Calculations on H atom transfer from adsorbed CHCHCH to the Si-terminated (112) surface of tetragonal WSi2, leaving CHCHC* with harmonic transition-state theory on RPBE//rev-vdW-DF2 yield a log₁₀ of the forward rate constant k_f (s⁻¹) at 200 °C of 5.0, a log₁₀ of the forward rate constant k_f (s⁻¹) at 300 °C of 6.5, a log₁₀ of the forward rate constant k_f (s⁻¹) at 400 °C of 7.5 and a log₁₀(k_−1/s⁻¹), reverse step, per site with θ = 1 for each reacting adsorbate, T = 300 °C of 1.3.
With RPBE//r2SCAN+rVV10, we obtain for the reaction P2(g) → P2* (adsorption of a growth species) on clean InP(001)-(2×4) in the mixed-dimer model (2.77 nm² surface cell) (remark: not checked against measurements; a bond of the slab itself opens) an energy change on adsorption ΔE of -1.58 eV.